Computed values

chalcopyrite CuInSe2 (I-42d), (110) facet, 4.1 Å slab | DFT-PBEsol | electron affinity (EA): 4.04 eV [observed: CuInSe2 (chalcopyrite, I-42d): electron affinity = 4.58 eV (300 K)]
monoclinic HfO2 (P2_1/c), (001) facet, 7.8 Å slab | DFT-PBEsol | electron affinity (EA): 3.02 eV [observed: HfO2 (phase not stated): electron affinity = 2.5 eV]